Computed values

| compound | space group | case | method | remark | result |
|---|---|---|---|---|---|
| MnCoAl | P4/nmm | - | PBEsol | - | cell volume per atom 11.2 Å^3/atom |
| Pb4SnTe5 | C2/m, monoclinic | - | r2SCAN | doubtful | reciprocal of the direction-averaged inverse hole effective mass 0.114 m_e |
| NbW2Mo5 | I4/mmm | - | r2SCAN | - | cell volume per atom 15.9 Å^3/atom |
| ordered HfPtZn0.5Hg0.5 | C2/m, monoclinic | +1.6% biaxial strain in the (001) plane | SevenNet-l3i5 (machine-learned potential) | - | cell volume per atom 18.5 Å^3/atom |
| LuHI | R-3m, rhombohedral | - | rev-vdW-DF2 | doubtful: the average over energy may be far from the value at the Fermi level itself, and can even change the other way | density of states within about 0.2 eV of the Fermi energy 0.202 states/eV per atom |
| ZrTaSeTe3 | P3m1, trigonal | +1% biaxial strain in the (0001) plane | vdW-DF3-opt2 | - | cell volume per atom 27.3 Å^3/atom |
| CuAuAgIn | I-4m2 | - | r²SCAN-L | - | heat of formation -0.04 eV/atom |
| SrPdCuGe2 | I-4m2, tetragonal | - | LDA | - | cell volume per atom 18.2 Å^3/atom |
| Mo4SiCN2 | Pmm2 | - | PET-OMat-S (machine-learned potential) | - | heat of formation -0.14 eV/atom |
| MnS | Cmc2_1, orthorhombic | - | PBEsol+DMFT | - | maximum long-time d-shell magnetic moment in the paramagnetic phase 4.713 μ_B; largest unscreened (instantaneous) d-shell local moment 4.743 μ_B |
| ordered Fe3Sn0.5Ge0.5 | P4/mmm, tetragonal | - | r²SCAN+rVV10 | - | magnetization M 1.97 μ_B/atom |
| K4H2ClBr | P2/m | - | HSE06 | - | calculated direct band gap 4.715 eV |